Computed values

C [Fd3̄m], substitutional phosphorus dopant complexed with a substitutional arsenic dopant (P_C–As_C) by DFT (r2SCAN) => lowest energy found relative to the nearest pair (charge +2, 2.52 Å apart) -1.99 eV, lowest energy found relative to the nearest pair (charge +2, 2.95 Å apart) -2.21 eV, lowest energy found relative to the nearest pair (charge +2, 3.56 Å apart) -2.22 eV
baddeleyite (O₂Zr), substitutional gallium on the zirconium site complexed with substitutional gallium on the zirconium site (Ga_Zr–Ga_Zr) by DFT (r2SCAN) => lowest energy found relative to the nearest pair (charge -2, 4.56 Å apart) 0.07 eV
cubic AsB [F4̄3m], substitutional carbon on the arsenic site complexed with substitutional beryllium on the boron site (C_As–Be_B) by DFT (r2SCAN) => lowest energy found relative to the nearest pair (charge -2, 3.97 Å apart) 0.32 eV